First-principles data

When the dilute limit of Y doping in trigonal Sc$_{2}$Hf$_{3}$N$_{4}$ in P$\bar{3}$m1 is calculated with r²SCAN, the ΔH$_{sol}$(Y) is 0.20 eV, the Y solution enthalpy at saturation is 0.32 eV and the misfit volume of Y is 6.0 Å3.